Simulation summary

Q: What does DFT (LDA) give for Ga2InO6Sc [R3] (-1% biaxial strain in the (0001) plane)?
A: The strain component in the direction normal to (0001) is 0.982 %.

Task: estimate the DFT-PBE result for CoIr3 [Cmmm] (+1.5% biaxial strain in the (001) plane).
Answer: net magnetization 0.00 μ_B/atom

Task: estimate the DFT-r2SCAN result for Ge2MgN4Sn [Cm] (at 5 GPa).
Answer: a-axis lattice constant 8.801 Å, lattice parameter b 5.531 Å, lattice parameter c 5.065 Å, D_calc 5.547 g/cm³, mean nearest-neighbour (NN) spacing 1.891 Å and shortest Mg–neighbor distance in the first coordination shell 2.042 Å

Task: estimate the DFT-PBEsol result for As3Sb [Pm] (at 2 GPa).
Answer: a-axis lattice constant 4.078 Å, lattice parameter b 3.893 Å, lattice parameter c 5.664 Å, D_calc 6.412 g/cm³, mean nearest-neighbour (NN) spacing 2.571 Å and shortest As–neighbor distance in the first coordination shell 2.515 Å

Task: estimate the DFT-PBE result for MnZnTiO4 [Imma].
Answer: a-axis lattice constant 6.001 Å, lattice parameter b 6.018 Å, lattice parameter c 8.819 Å, D_calc 4.842 g/cm³, mean nearest-neighbour (NN) spacing 2.012 Å and shortest O–neighbor distance in the first coordination shell 1.989 Å

Task: estimate the DFT-PBEsol result for N2ScY [C2/m].
Answer: formation energy from the elements -1.94 eV per atom

Task: estimate the WC result for a two-dimensional (2D) nanosheet of GeSe (germanium monoselenide).
Answer: conduction band minimum below the vacuum level 3.45 eV

Q: What does revPBE give for Na2PbO2 [C2/c] (remark: doubtful)?
A: The hole conductivity effective mass (directional harmonic mean) is 6.226 mₑ.

Q: What does DFT-r2SCAN give for LuO3Sc [R32]?
A: The a-axis lattice constant is 5.507 Å, the lattice parameter c is 14.55 Å, the D_calc is 6.985 g/cm³ and the mean nearest-neighbour (NN) spacing is 2.133 Å.

Q: What does Tersoff (force field) give for GeSi2 [P-3m1] (+2% biaxial strain in the (0001) plane)?
A: The lowest Γ-point phonon frequency excluding acoustic modes (imaginary reported as negative) is 108.5 cm-1.

Q: What does DFT-r2SCAN give for B1 lead sulphide?
A: The isotropic Poisson ratio (VRH) is 0.266, the vL (polycrystal) is 3.687 km s⁻¹, the polycrystalline shear wave velocity is 2.083 km s⁻¹ and the elastic-constant Debye temperature TD is 231.0 K.
When PbS (Fm-3m) is measured, the Poisson's ratio is 0.28 (rock salt, ultrasonic sound velocity), the longitudinal speed of sound is 3460 m/s (NaCl type), the transverse speed of sound is 1900 m/s, or 1.9 km/s (300 K, ultrasonic pulse-echo) and the Debye temperature is 227 K (200 K, calorimetric).

Task: estimate the PET-OMAD-S (machine-learned potential) result for C7Ge5 [Cm].
Answer: average volume per atom 12.3 Å³ per atom